DFT results

- WNb5C2N4 in Imm2, No. 44, V_N[0] defect (next to 6 Nb), 24 atoms/cell: BEEF-vdW density of states within about 0.4 eV of the Fermi level 0.304 states/eV per atom
- TaWCr2 in Fm-3m, V substituting for Cr, 1 in 16: r²SCAN density of states within about 0.4 eV of the Fermi level 0.618 states/eV per atom